Relaxed structures from a DFT study of the reaction C2H5* + H* → C2H6(g) (recombinative desorption) at two neighbouring top atoms (In-C2H5 and In-H) on otherwise H-covered InN(0001)

They can include metastable forms and reference structures, such as a clean host or a free molecule. Learned potentials proposed many of the starting structures, and made any amorphous part.

A slab (B3F9H16In48N48, net moment 1 μB), relaxed in r2SCAN+rVV10 with the first 45 atoms held:
124
Lattice="12.2549 0 0 -6.1275 10.6131 0 0 0 27.5" pbc="T T F"
F 3.507 1.156 6
F 9.5 2.459 6
F -0.753 3.46 6
F -2.62 4.693 6
F 3.373 5.997 6
F 5.375 6.998 6
F 3.507 8.231 6
F -2.754 9.535 6
F -0.753 10.536 6
B 4.085 0 6.457
B -2.042 3.538 6.457
B 4.085 7.075 6.457
H 10.213 0 6.987
H 1.021 1.769 6.987
H 7.149 1.769 6.987
H 4.085 3.538 6.987
H 1.021 5.307 6.987
H 7.149 5.307 6.987
H -2.043 7.075 6.987
H -5.106 8.844 6.987
H 1.021 8.844 6.987
N 4.085 0 7.997
N 10.213 0 7.997
N 1.021 1.769 7.997
N 7.149 1.769 7.997
N -2.042 3.538 7.997
N 4.085 3.538 7.997
N 1.021 5.307 7.997
N 7.149 5.307 7.997
N -2.043 7.075 7.997
N 4.085 7.075 7.997
N -5.106 8.844 7.997
N 1.021 8.844 7.997
In 2.042 0 8.685
In 8.17 0 8.685
In -1.021 1.769 8.685
In 5.106 1.769 8.685
In 2.042 3.538 8.685
In 8.17 3.538 8.685
In -1.021 5.307 8.685
In 5.106 5.307 8.685
In -4.085 7.075 8.685
In 2.042 7.075 8.685
In -1.021 8.844 8.685
In 5.106 8.844 8.685
N 8.171 -0.001 10.827
N 11.232 1.767 10.849
N 2.046 3.538 10.839
N 8.171 3.538 10.849
N -1.025 5.311 10.848
N -4.083 7.077 10.827
N 2.038 7.081 10.848
N -1.018 8.839 10.848
N 5.108 8.85 10.848
N -4.09 10.61 10.849
N 5.108 1.775 10.861
N 5.107 5.302 10.861
In 10.208 0 11.545
In 1.017 1.765 11.535
In 7.16 1.766 11.538
In 1.016 5.313 11.531
In 7.159 5.31 11.538
In -2.046 7.076 11.547
In 4.082 7.083 11.546
In 7.149 8.837 11.544
In 1.022 8.851 11.547
In -2.045 10.606 11.543
In -2.041 3.539 11.558
In 4.083 3.538 11.564
N 1.014 1.763 13.694
N 7.175 1.755 13.695
N 1.01 5.314 13.685
N 7.173 5.318 13.695
N -2.057 7.076 13.701
N 4.078 7.089 13.744
N 7.153 8.826 13.697
N 1.027 8.859 13.701
N -2.047 10.596 13.74
N 4.071 10.609 13.698
N -2.041 3.538 13.755
N 4.076 3.535 13.759
In 5.147 1.751 14.339
In 5.147 5.321 14.342
In 11.237 1.734 14.395
In 1.988 3.543 14.383
In 8.142 3.537 14.401
In -1.015 5.34 14.399
In 2.003 7.081 14.391
In -1.001 8.806 14.397
In 5.127 8.881 14.394
In -4.12 10.602 14.385
In -4.079 7.08 14.461
In 2.05 10.607 14.461
N 8.175 0.002 16.591
N 11.244 1.73 16.583
N 5.154 1.762 16.568
N 8.14 3.54 16.58
N 1.998 3.564 16.562
N -1 5.348 16.579
N 5.149 5.312 16.572
N -4.083 7.071 16.591
N 1.997 7.082 16.569
N -0.995 8.808 16.575
N 5.13 8.88 16.571
N -4.124 10.593 16.569
In -2.03 3.543 16.915
In 4.066 3.532 16.902
In 4.068 7.104 16.907
In -2.054 10.585 16.92
In 1.029 1.766 17.396
In 7.199 1.751 17.423
In 1.013 5.326 17.426
In 7.193 5.325 17.426
In -2.064 7.081 17.419
In 7.153 8.812 17.419
In 1.032 8.872 17.418
In 4.066 10.605 17.423
H 7.082 1.809 19.153
H 1.071 5.317 19.159
H 7.079 5.262 19.156
H -2.023 7.07 19.153
H 1.016 8.818 19.15
H 7.126 8.84 19.153
H 4.094 10.59 19.158

A slab (B3F9H16In48N48), relaxed in r2SCAN+rVV10 with the first 45 atoms held:
124
Lattice="12.2549 0 0 -6.1275 10.6131 0 0 0 27.5" pbc="T T F"
F 3.507 1.156 6
F 9.5 2.459 6
F -0.753 3.46 6
F -2.62 4.693 6
F 3.373 5.997 6
F 5.375 6.998 6
F 3.507 8.231 6
F -2.754 9.535 6
F -0.753 10.536 6
B 4.085 0 6.457
B -2.042 3.538 6.457
B 4.085 7.075 6.457
H 10.213 0 6.987
H 1.021 1.769 6.987
H 7.149 1.769 6.987
H 4.085 3.538 6.987
H 1.021 5.307 6.987
H 7.149 5.307 6.987
H -2.043 7.075 6.987
H -5.106 8.844 6.987
H 1.021 8.844 6.987
N 4.085 0 7.997
N 10.213 0 7.997
N 1.021 1.769 7.997
N 7.149 1.769 7.997
N -2.042 3.538 7.997
N 4.085 3.538 7.997
N 1.021 5.307 7.997
N 7.149 5.307 7.997
N -2.043 7.075 7.997
N 4.085 7.075 7.997
N -5.106 8.844 7.997
N 1.021 8.844 7.997
In 2.042 0 8.685
In 8.17 0 8.685
In -1.021 1.769 8.685
In 5.106 1.769 8.685
In 2.042 3.538 8.685
In 8.17 3.538 8.685
In -1.021 5.307 8.685
In 5.106 5.307 8.685
In -4.085 7.075 8.685
In 2.042 7.075 8.685
In -1.021 8.844 8.685
In 5.106 8.844 8.685
N 2.044 3.537 10.84
N 8.168 3.538 10.848
N -1.026 5.313 10.848
N -4.083 7.075 10.826
N 2.039 7.082 10.848
N -1.017 8.837 10.846
N 5.107 8.847 10.849
N 2.042 10.611 10.826
N -1.02 1.766 10.856
N 5.111 1.775 10.853
N 5.108 5.304 10.857
N -4.092 10.612 10.853
In 7.158 1.765 11.541
In 1.016 5.315 11.528
In 7.156 5.31 11.542
In 7.147 8.835 11.541
In -2.039 10.608 11.538
In 4.079 10.61 11.542
In 1.021 1.767 11.552
In -2.043 3.542 11.553
In 4.087 3.537 11.554
In -2.047 7.079 11.551
In 4.081 7.079 11.553
In 1.02 8.85 11.551
N 1.024 1.768 13.733
N 7.17 1.754 13.695
N 4.083 3.534 13.736
N 1.012 5.321 13.683
N 7.166 5.317 13.698
N -2.057 7.083 13.705
N 7.151 8.819 13.694
N 1.022 8.861 13.705
N -2.037 10.602 13.73
N 4.068 10.605 13.697
N -2.045 3.545 13.753
N 4.079 7.081 13.753
In 11.22 1.738 14.369
In 5.142 1.759 14.363
In 8.134 3.536 14.398
In 2.021 3.57 14.375
In -1.012 5.346 14.395
In 5.14 5.304 14.365
In 2.003 7.086 14.394
In -1.005 8.816 14.412
In 5.126 8.876 14.396
In -4.096 10.579 14.364
In -4.081 7.073 14.462
In 2.044 10.609 14.461
N 11.228 1.732 16.591
N 5.166 1.766 16.578
N 8.14 3.538 16.576
N 2.011 3.591 16.58
N 5.142 5.294 16.587
N -1.005 5.356 16.575
N 1.99 7.087 16.574
N 8.167 7.063 16.594
N -1.004 8.815 16.587
N 5.12 8.87 16.574
N -4.113 10.563 16.576
N 2.054 10.61 16.592
In -2.04 3.562 16.916
In 4.062 7.086 16.911
In -2.037 10.601 17.001
In 1.043 1.766 17.087
In 4.078 3.518 17.065
In 7.207 1.749 17.427
In 0.997 5.348 17.434
In 7.186 5.317 17.43
In -2.07 7.087 17.421
In 7.137 8.786 17.424
In 1.025 8.875 17.421
In 4.057 10.586 17.429
H 10.266 0.002 19.162
H 7.162 1.802 19.16
H 1.019 5.323 19.168
H 7.111 5.265 19.163
H -2.029 7.061 19.156
H 1.032 8.827 19.156
H 7.112 8.855 19.158
